Computed values

## Ir(111) on HfO$_2$(100) (polar orthorhombic hafnia structure)
r²SCAN+rVV10 results
separation between the metal and substrate slabs: 1.94 angstrom

## Bi$_2$Ru$_2$O$_7$(111) (Fd$\bar{3}$m)/BN(0001) (P6$_3$/mmc)
r²SCAN+rVV10 results
remark: this method failed a lab check: work of separation
W$_{sep}$: 0.454 J m-2

## R-3m Sr3P2O8(01-12) on P-4m2 InGaSb2(100) [zincblende (110)], fit 2
r²SCAN+rVV10 results
W$_{sep}$: 0.345 J m-2
shortest film–substrate distance: 2.22 angstrom
interface dipole potential: -0.667 eV

## PtZr on amorphous SiO2
r²SCAN with HSE06 band edges results
remark: a learned potential made the glass; doubtful
p-SBH: 5.58 eV